First-principles data

DFT (PBEsol) gives perovskite BaZrO3 with 1 Sc for Zr and 1 F for O in 8 formula units (lowest arrangement found, stress-free, space group Pm) (remark: not checked against measurements; its symmetry isn't settled) a calculated band gap of 3.2 eV.
r2SCAN meta-GGA predicts that rhodium at the tantalum position in Ta₃N₅ in Cmcm, orthorhombic (8f position, CN = 6 (N), average neighbour distance 2.09 Å) (remark: the spin is unsure) has a unpaired electrons (charge +6) of 0.0, a unpaired electrons (charge +5) of 1, a unpaired electrons (charge +3) of 1, a unpaired electrons (charge +2) of 0.0, a unpaired electrons (charge 0) of 0.0 and a unpaired electrons (charge -1) of 1.
PBEsol on HSE06 geometries gives vanadium at the silicon position in Si₂N₂O in Cmc2₁, orthorhombic (charge 0, spin 1/2, about C1 symmetry, nucleus: Si with 1 O at 1.62 Å and 3 N at 1.71 to 1.73 Å, 2.97 Å from the atom with the most spin) a net spin on the atom (in its Voronoi cell) of 0.005 electrons.
RPBE predicts that Ir diffusing along the (101̄2)[12̄10] STGB of hcp Ru (remark: the same calculation in r2SCAN missed its lab check) has an energy of the substitutional Ir above the most stable state of Ir there of 0.00 eV and an energy of the pair of substitutional Ir and a vacancy on Ru sites above the most stable state of Ir there of 1.43 eV.
PBEsol on HSE06 geometries predicts that a defect pair of germanium at the aluminum position and nitrogen at the oxygen position in α-Al₂O₃ in R3̄c, rhombohedral (charge -1, spin 1/2, about C1 symmetry, nucleus: O with 3 Al at 1.82 to 1.95 Å and 1 Ge at 2.21 Å, 2.21 Å from the atom with the most spin) (remark: this charge is never the stable one) has an isotropic ¹⁷O hyperfine coupling a of -50.9 MHz, an axial ¹⁷O hyperfine coupling b (A∥ = a + 2b) of -8.48 MHz, a quadrupole coupling eQVzz/h of ¹⁷O of 2.19 MHz and a net spin on the atom (in its Voronoi cell) of 0.058 electrons.
r²SCAN molecular dynamics predicts that the recoil ejection of N from the surface of GaN(0001) with θ(Cl) = 3/4 ML, 1 ML being one per top Ga (12.44 eV N recoil perpendicular to and away from the surface, site 2.76 Å below the outermost atom, 4 N–Ga surface bonds, cell area 1.05 nm², 0 K, one run) has a gain in potential energy (at 4.2 fs) of 1.42 eV, a gain in potential energy (at 8.77 fs) of 3.60 eV, a gain in potential energy (at 13.06 fs) of 5.56 eV, a gain in potential energy (at 19.04 fs) of 7.34 eV, a gain in potential energy (at 26.53 fs) of 8.61 eV and a gain in potential energy (at 36.09 fs) of 9.17 eV.
r²SCAN on r²SCAN+rVV10 geometries predicts that a surface Ga atom (bonded to 3 O, and to N of the adsorbate; 1.0 Å below the adsorbate-free surface's top heavy atom) beside the adsorbed product of the step O-Ta(NMe2)4* + H2O → O-Ta(NMe2)3(OH)* + HNMe2 (earlier: Ta(NMe2)5 binds at O-H and loses NMe2 as HNMe2) on amorphous InGaZnO₄ with a surface OH density of 6.9 nm⁻² (surface coverage 0.86 nm⁻²) (remark: one small patch, and a learned potential made the glass; the surface is metastable, as it has a lower form; the product may have lower forms) has a Bader charge of Ga (ground state) of 1.84 e and a Bader charge of Ga (with the core hole, counting its charge) of 2.20 e.
LAK ΔSCF on r²SCAN geometries predicts that the nearest metal to an H on metal at an O vacancy holding two H (charge 0) in amorphous oxide of Ga and Zn in the atomic ratio 1:5 (remark: not checked against measurements; a learned potential made the glass; most sites include a lasting rearrangement of the glass) has a core-level Ga 2p binding-energy shift (relative to its element's mean in the defect-free film, mean over 6 sites where that is Ga) of 0.07 eV, a core-level Ga 2p binding-energy shift (relative to its element's mean in the defect-free film, lowest of 6 sites where that is Ga) of -0.13 eV, a core-level Ga 2p binding-energy shift (relative to its element's mean in the defect-free film, highest of 6 sites where that is Ga) of 0.42 eV, a scatter (1σ) of the core-level Ga 2p binding-energy shift (over 6 sites where that is Ga) of 0.21 eV, a core-level Zn 2p binding-energy shift (relative to its element's mean in the defect-free film, mean over 10 sites where that is Zn) of 0.28 eV and a core-level Zn 2p binding-energy shift (relative to its element's mean in the defect-free film, lowest of 10 sites where that is Zn) of -0.12 eV.
DD-r²SCAN predicts that a defect pair of a substitutional zinc impurity and the fluorine interstitial in Si (M_tot = 2 μ_B at q = +1, M_tot = 1 μ_B at q = 0) (remark: the spin is unsure; the carrier changes its orbital on the way; from an extrapolated curve; such barriers missed their lab check, and real ones can be far lower) has a Marcus capture barrier (electron capture at charge +1) of 1.61 eV, a classical capture barrier from the configuration-coordinate curves (hole capture at charge 0) of 0.03 eV and a Marcus capture barrier (hole capture at charge 0) of 0.02 eV.
HSE06 hybrid DFT predicts that germanium at the phosphorus position in InP (M_tot = 1 μ_B at q = 0, M_tot = 0 μ_B at q = -1) has a mass-weighted displacement ΔQ between the charge states (0/-1) of 2.36 amu^½ Å and a largest displacement of an atom between the charge states (0/-1) of 0.10 Å.
DD-PBE0 on HSE06 geometries gives Os on Zr's site in monoclinic ZrO2 in P21/c (charge 0, spin 1, about C1 symmetry, nucleus: Zr with 7 O at 2.04 to 2.31 Å, 3.41 Å from the atom with the most spin) (remark: hardly checked against measurements for such a metal; the isotropic part lacks core polarization) an axial ⁹¹Zr hyperfine coupling b (A∥ = a + 2b) of -0.58 MHz.
PBEsol ΔSCF on r²SCAN+rVV10 geometries predicts that a C atom (in C2H6Ga; bonded to 3 H and Ga; one of 2 alike) of the adsorbed product of the step GaMe3 → GaMe2* + Me* on clean wz-ZnO(101̄0) surface (surface coverage 0.75 nm⁻²) (remark: its lab check passed, but had no case like this; the product may have lower forms) has a core-level C 1s binding energy (from the vacuum level of the adsorbate-free surface, calibrated to one measured line) of 288.96 eV.
transition-state theory on r²SCAN+rVV10 with RPBE's prefactor gives an individual Nb atom on the (100) surface of Fe (remark: this method missed its lab check on barriers; functionals disagree on its spin; the prefactor is assumed, and may be tenfold off) a rate per path of exchange with a surface atom (25 °C) of 0.00023 s⁻¹, a rate per path of exchange with a surface atom (100 °C) of 0.35 s⁻¹, a rate per path of exchange with a surface atom (250 °C) of 1500 s⁻¹ and a rate per path of exchange with a surface atom (400 °C) of 160000 s⁻¹.
r²SCAN-D4/SMD//B3LYP-D4 gives the aqueous cleavage of the Si-Si bond of SiH2-SiH2 in the ring SiH2(SiH2)4 (a cluster model of amorphous silicon) by water (in neat water with 3 additional explicit waters, direct route without adduct formation) (remark: this method missed its lab check) a Gibbs energy of the reactant complex relative to the separated reactants (25 °C) of 21.9 kJ/mol, a Gibbs energy of the first transition state relative to the separated reactants (Si-O forms, Si-Si breaks and 2 H transfers, 25 °C) of 109.1 kJ/mol, a Gibbs energy of the intermediate relative to the separated reactants (with the bond broken and a new group on the center, 25 °C) of 93.3 kJ/mol, a Gibbs energy of the second transition state relative to the separated reactants (2 H transfers, 25 °C) of 84.7 kJ/mol and a Gibbs energy of the product complex relative to the separated reactants (25 °C) of -47.7 kJ/mol.
PBE0-D3(BJ)//ωB97X-D3(BJ) gives Cu(Me-amd) + NH₂ → Cu(CH₃NC(CH₃)NCH₂) + NH₃ in the gas phase (Me-amd: N,N'-dimethylacetamidinate) (remark: the same calculation in ωB97M-V missed its lab check on transition metals' reaction enthalpies) a reaction enthalpy at 298 K of -123.3 kJ/mol.
PBE0-D3(BJ)//ωB97X-D3(BJ) gives the protonolysis reaction AlH(CH₃)₂(g) + CH₃CH₂OH(g) → AlH(CH₃CH₂O)(CH₃)(g) + CH₄(g) a reaction enthalpy at 298 K of -139.9 kJ/mol.